1. elementary step SiClOCH(CH2N(CH3)2)(CH3)* → SiCl* + dmap* over Si-terminated NiSi2(111), dmap: 1-dimethylamino-2-propoxide: RPBE//rev-vdW-DF2 Ea from the adsorbed reactant 0.15 eV